Simulation summary

Task: estimate the r²SCAN+D3(BJ) result for a neutral Ir vacancy in IrNiSe4 in C2/m (36-atom cell, from the pure elements) (remark: doubtful: the cell, or its vacuum, may be too small for this result).
Answer: formation energy E_f 2.01 eV

Task: estimate the PET-MAD-S 1.6 (machine-learned potential) result for neutral antisite Al on the Nb sublattice in YNb2Al4 in I4/mmm, tetragonal (28-atom cell, from the pure elements).
Answer: formation energy E_f 0.33 eV

Q: What does DFT (r2SCAN) give for a neutral S self-interstitial in MgZn5S5Se in Cm, monoclinic (36-atom cell, from the pure elements)?
A: The formation energy E_f is 2.18 eV.

Task: estimate the DFT-LDA result for a neutral vacant Ni site in Ca3Cu2Ni2As4 in P-3m1, trigonal (33-atom cell, from the pure elements) (remark: doubtful: it includes the strain energy of another functional's geometry).
Answer: formation energy E_f 1.23 eV

Task: estimate the r²SCAN+SOC result for a neutral vacant Au site in ZrAuGa2 in P4/mmm, tetragonal (32-atom cell, from the pure elements).
Answer: formation energy E_f 1.45 eV

Q: What does hybrid DFT (HSE06) give for a neutral Ru-on-Ga antisite in Sc3RuCo2Ga3 in P31m (27-atom cell, from the pure elements) (remark: doubtful: it includes the strain energy of another functional's geometry)?
A: The formation energy E_f is 0.12 eV.

Q: What does r²SCAN+SOC give for a neutral vacant In site in CsCl-type YIn (32-atom cell, Y-rich)?
A: The formation energy E_f is 0.09 eV.

Task: estimate the r²SCAN+rVV10 result for a neutral vacant Ba site in BaMnPtO6 in P312, trigonal (54-atom cell, from the pure elements).
Answer: formation energy E_f 10.57 eV

Task: estimate the DFT (r2SCAN) result for a neutral vacant Si site (site 1 of 3) in Si5GeSn4 in I-4m2, tetragonal (30-atom cell, from the pure elements).
Answer: formation energy E_f 1.96 eV

Q: What does DFT (PBEsol) give for a neutral vacant Ta site in Sr2TaNbO6 in P4/mmm, tetragonal (40-atom cell, from the pure elements) (remark: doubtful)?
A: The formation energy E_f is 1.81 eV.

Q: What does vdW-DF-cx give for neutral antisite Al on the P sublattice (site 3 of 7) in In4Ga2AlP7 in Cm, monoclinic (42-atom cell, from the pure elements) (remark: doubtful: it includes the strain energy of another functional's geometry)?
A: The formation energy E_f is 2.80 eV.

Task: estimate the rMS-RPBEl result for a neutral C interstitial in Ti2CGe in R-3m (28-atom cell, from the pure elements) (remark: doubtful: it includes the strain energy of another functional's geometry).
Answer: formation energy E_f 1.60 eV

Q: What does PET-OMat-S (machine-learned potential) give for a neutral Xe interstitial in BeAl2Te4 in I-4 (35-atom cell, from the pure elements)?
A: The formation energy E_f is 4.46 eV.

Q: What does DFT-LDA give for a neutral vacant Ca site in CaVB4 in P6/mmm, hexagonal (24-atom cell, from the pure elements) (remark: doubtful: it includes the strain energy of another functional's geometry)?
A: The formation energy E_f is 1.99 eV.

Q: What does DFT-LDA give for a neutral vacant K site in KYGeS4 in P21, monoclinic (28-atom cell, from the pure elements) (remark: doubtful: it includes the strain energy of another functional's geometry)?
A: The formation energy E_f is 4.19 eV.

Task: estimate the DFT (PBEsol) result for neutral antisite Al on the Y sublattice (12-fold site) in Y3Co2Al9 in C2/m, monoclinic (28-atom cell, from the pure elements) (remark: doubtful: it relaxed to a cell whose proportions differ from the given one's by over 8%).
Answer: formation energy E_f 2.58 eV

Q: What does PET-OMat-S (machine-learned potential) give for a neutral vacant Mg site (site 2 of 2) in MgBeSe2 in Cm, monoclinic (48-atom cell, from the pure elements)?
A: The formation energy E_f is 3.77 eV.

Task: estimate the PET-OMAD-S (machine-learned potential) result for neutral antisite P on the Ga sublattice (site 3 of 5) in Ga5N3P2 in R3m, rhombohedral (30-atom cell, from the pure elements).
Answer: formation energy E_f 0.83 eV

Q: What does DFT (PBEsol) give for neutral antisite Ru on the Sc sublattice (next to 4 Pt and 4 Ru) in Sc3Ru2Pt in P-3m1, trigonal (36-atom cell, from the pure elements)?
A: The formation energy E_f is 2.92 eV.

Q: What does r²SCAN+rVV10 give for neutral antisite Al on the Ag sublattice (site 3 of 4) in Ag4Al7 in P1, triclinic (33-atom cell, Al-rich) (remark: doubtful: it includes the strain energy of another functional's geometry)?
A: The formation energy E_f is 0.17 eV.

Task: estimate the BLYP result for a neutral vacant Lu site in lutetium pyrogermanate in C2/m, monoclinic (33-atom cell, from the pure elements) (remark: doubtful: it includes the strain energy of another functional's geometry).
Answer: formation energy E_f 14.38 eV

Q: What does DFT (r2SCAN) give for a neutral S self-interstitial in TaW3S7Se in Cm, monoclinic (24-atom cell, from the pure elements) (remark: doubtful: it includes the strain energy of another functional's geometry)?
A: The formation energy E_f is 2.88 eV.

Q: What does rev-vdW-DF2 give for a neutral Ga vacancy (8-fold site) in BaMg6Ga4 in P-6m2 (33-atom cell, from the pure elements) (remark: doubtful: it includes the strain energy of another functional's geometry)?
A: The formation energy E_f is 0.95 eV.

Q: What does PBEsol+D3(BJ) give for a neutral vacant Si site in stishovite (silica) (24-atom cell, O-rich) (remark: doubtful: it includes the strain energy of another functional's geometry)?
A: The formation energy E_f is 5.92 eV.

Q: What does hybrid DFT (HSE06) give for neutral antisite Ga on the Al sublattice in LaPdGa2Al4 in P4/mmm, tetragonal (32-atom cell, from the pure elements) (remark: doubtful: it includes the strain energy of another functional's geometry)?
A: The formation energy E_f is 0.19 eV.

Q: What does PET-OMat-S (machine-learned potential) give for a neutral vacant N site (next to 4 Hf and 2 Zr) in Hf2ZrNbN4 in P4/mmm, tetragonal (32-atom cell, from the pure elements)?
A: The formation energy E_f is 3.52 eV.

Task: estimate the hybrid DFT (HSE06) result for a neutral vacant As site (site 1 of 3) in InGaAsSb in Pmm2, orthorhombic (24-atom cell, from the pure elements) (remark: doubtful: it includes the strain energy of another functional's geometry).
Answer: formation energy E_f 2.61 eV

Task: estimate the DFT (PBEsol) result for neutral antisite Zr on the W sublattice in ZrTiW2Si8 in C222, orthorhombic (24-atom cell, from the pure elements).
Answer: formation energy E_f -0.78 eV

Q: What does r²SCAN+SOC give for a neutral vacant Sb site (site 2 of 7) in In5Al3PSb7 in Pm, monoclinic (32-atom cell, from the pure elements) (remark: doubtful: it includes the strain energy of another functional's geometry)?
A: The formation energy E_f is 2.76 eV.

Task: estimate the DFT (r2SCAN) result for a neutral vacant S site (site 1 of 6) in Cd6HgS6Se in R3m, rhombohedral (42-atom cell, from the pure elements).
Answer: formation energy E_f 1.81 eV

Task: estimate the LAK result for a neutral O self-interstitial in ScIn2GaO6 in Cm, monoclinic (30-atom cell, from the pure elements) (remark: doubtful: it includes the strain energy of another functional's geometry).
Answer: formation energy E_f 1.29 eV

Q: What does DFT (PBEsol) give for a neutral In vacancy in Ba2In2O5 in C2/c (36-atom cell, from the pure elements)?
A: The formation energy E_f is 6.79 eV.